Calculated properties

LAK on r²SCAN geometries run on amorphous Ga2O3, Ga atom (bonded to 4 O at 1.82 to 1.87 Å) (the 3rd highest in coupling of 3 such), defect-free, quenched sample 2 (remark: such values missed their lab check; a learned potential made the glass) finished: C_Q (e²qQ/h) of ⁷¹Ga = -16.1 MHz
LAK on r²SCAN geometries run on non-crystalline InGaZnO4 formed by cooling at 3 kelvin per picosecond, Ga atom (bonded to 4 O at 1.82 to 1.87 Å), defect-free, melt-quenched sample 7 (remark: such values missed their lab check; a learned potential made the glass) finished: C_Q (e²qQ/h) of ⁷¹Ga = 13.2 MHz
r²SCAN run on a-In-Ga-O (cation ratio In:Ga = 1:1), Ga atom (bonded to 5 O; to 6 O without the defect; 2.19 Å from the defect) at an O vacancy (charge +2; the missing O was bonded to 1 In and 2 Ga; nearest metals In at 2.1 Å, Ga at 2.2 Å, Ga at 2.3 Å, Ga at 2.7 Å and Ga at 3.2 Å) (remark: such values missed their lab check; a learned potential made the glass; includes a lasting rearrangement of the glass) finished: C_Q (e²qQ/h) of ⁷¹Ga = 20.0 MHz, EFG tensor asymmetry = 0.25
r²SCAN with semicore states run on a-InGaZnO (In:Ga:Zn = 1:3:2), Ga atom (bonded to 4 O at 1.79 to 1.93 Å), defect-free, melt-quenched sample 2 (remark: such values missed their lab check; a learned potential made the glass) finished: C_Q (e²qQ/h) of ⁷¹Ga = -24.0 MHz
r²SCAN run on a-In-Ga-O (cation ratio In:Ga = 1:5), Ga atom (bonded to 4 O; 2.82 Å from the defect) at an O vacancy (charge +2; the missing O was bonded to 1 In and 3 Ga; nearest metals In at 2.0 Å, Ga at 2.2 Å, Ga at 2.4 Å, Ga at 2.8 Å and Ga at 3.3 Å) (remark: such values missed their lab check; a learned potential made the glass; includes a lasting rearrangement of the glass; the sign means little, as η is near 1) finished: C_Q (e²qQ/h) of ⁷¹Ga = -11.7 MHz, EFG tensor asymmetry = 0.94
LAK on r²SCAN geometries run on a-InGaZnO (In:Ga:Zn = 2:1:1), Ga atom (bonded to 5 O; 2.43 Å from the defect) at an O vacancy holding one H (charge +1; as H on metal; the missing O was bonded to 2 Ga and 1 Zn; nearest metals Ga at 1.9 Å, Zn at 1.9 Å, Ga at 2.4 Å, Ga at 2.4 Å and Ga at 3.4 Å) (remark: such values missed their lab check; a learned potential made the glass; the sign means little, as η is near 1) finished: C_Q (e²qQ/h) of ⁷¹Ga = -10.0 MHz
r²SCAN run on a-Ga-Zn-O (cation ratio Ga:Zn = 5:1), Ga atom (bonded to 4 O; 3.28 Å from the defect) at an O vacancy (charge 0; the missing O was bonded to 3 Ga; nearest metals Ga at 1.6 Å, Ga at 1.6 Å, Ga at 2.3 Å, Ga at 3.3 Å and Ga at 3.7 Å) (remark: such values missed their lab check; a learned potential made the glass) finished: C_Q (e²qQ/h) of ⁷¹Ga = 22.2 MHz, EFG tensor asymmetry = 0.31
HSE06 on r²SCAN geometries run on amorphous In-Ga-Zn oxide (In:Ga:Zn = 1:2:1), Ga atom (bonded to 4 O; 3.74 Å from the defect) at interstitial H (charge -1; as a hydroxyl; nearest metals In at 2.6 Å, Ga at 2.6 Å, In at 2.6 Å, Ga at 2.9 Å and Ga at 3.3 Å) (remark: such values missed their lab check; a learned potential made the glass; metals trap two of the electrons, and in HSE06 such forms are almost never as stable as charge +1; includes a lasting rearrangement of the glass) finished: C_Q (e²qQ/h) of ⁷¹Ga = 19.4 MHz
LAK on r²SCAN geometries run on amorphous Ga-Zn oxide (Ga:Zn = 1:2), Ga atom (bonded to 4 O; 3.85 Å from the defect) at interstitial H (charge +1; as a hydroxyl; nearest metals Ga at 2.4 Å, Zn at 2.4 Å, Zn at 2.4 Å, Zn at 2.7 Å and Zn at 2.9 Å) (remark: such values missed their lab check; a learned potential made the glass; includes a lasting rearrangement of the glass) finished: C_Q (e²qQ/h) of ⁷¹Ga = -7.5 MHz
r²SCAN run on a-InGaZnO (In:Ga:Zn = 4:2:3), Ga atom (bonded to 4 O; 2.99 Å from the defect) at an O vacancy holding one H (charge -1; as H on metal; the missing O was bonded to 3 In; nearest metals In at 1.7 Å, In at 2.1 Å, In at 2.3 Å, Ga at 3.0 Å and Zn at 3.1 Å) (remark: such values missed their lab check; a learned potential made the glass; it may ionize in a larger cell; metals trap two of the electrons, and in HSE06 such forms are almost never as stable as charge +1) finished: C_Q (e²qQ/h) of ⁷¹Ga = 6.6 MHz, EFG tensor asymmetry = 0.84
LAK on r²SCAN geometries run on a-InGaZnO (In:Ga:Zn = 3:2:1), Ga atom (bonded to 4 O; to 5 O without the defect; 2.13 Å from the defect) at an O vacancy (charge 0; the missing O was bonded to 2 In and 2 Ga; nearest metals In at 2.1 Å, In at 2.1 Å, Ga at 2.1 Å, Ga at 2.4 Å and In at 3.5 Å) (remark: such values missed their lab check; a learned potential made the glass) finished: C_Q (e²qQ/h) of ⁷¹Ga = 10.4 MHz
r²SCAN run on a-In-Ga-O (cation ratio In:Ga = 3:1), Ga atom (bonded to 4 O; 3.74 Å from the defect) at an O vacancy (charge +2; the missing O was bonded to 4 In; nearest metals In at 2.3 Å, In at 2.3 Å, In at 2.5 Å, In at 3.0 Å and In at 3.2 Å) (remark: such values missed their lab check; a learned potential made the glass; includes a lasting rearrangement of the glass) finished: C_Q (e²qQ/h) of ⁷¹Ga = 13.1 MHz, EFG tensor asymmetry = 0.21
LAK on r²SCAN geometries run on a-Ga-Zn-O (cation ratio Ga:Zn = 1:1), Ga atom (bonded to 4 O; 2.70 Å from the defect) at an O vacancy (charge +2; the missing O was bonded to 2 Ga and 1 Zn; nearest metals Zn at 2.7 Å, Ga at 2.7 Å, Ga at 3.1 Å, Zn at 3.7 Å and Ga at 3.8 Å) (remark: such values missed their lab check; a learned potential made the glass; the sign means little, as η is near 1) finished: C_Q (e²qQ/h) of ⁷¹Ga = 21.5 MHz
r²SCAN with semicore states run on a-InGaZnO (In:Ga:Zn = 3:1:2), Ga atom (bonded to 4 O at 1.81 to 1.94 Å), defect-free, melt-quenched sample 6 (remark: such values missed their lab check; a learned potential made the glass) finished: C_Q (e²qQ/h) of ⁷¹Ga = 18.3 MHz
LAK on r²SCAN geometries run on amorphous In-Ga oxide (In:Ga = 2:1), Ga atom (bonded to 6 O; 3.96 Å from the defect) at interstitial H (charge -1; as H on metal; nearest metals In at 1.8 Å, In at 2.2 Å, Ga at 2.3 Å, In at 2.6 Å and Ga at 3.5 Å) (remark: such values missed their lab check; a learned potential made the glass; usually not the lowest form at this charge) finished: C_Q (e²qQ/h) of ⁷¹Ga = -17.3 MHz
LAK on r²SCAN geometries run on a-InGaZnO (In:Ga:Zn = 1:3:6), Ga atom (bonded to 4 O at 1.80 to 1.87 Å) (the highest in coupling of 4 such), defect-free, melt-quenched sample 3 (remark: such values missed their lab check; a learned potential made the glass) finished: C_Q (e²qQ/h) of ⁷¹Ga = 19.3 MHz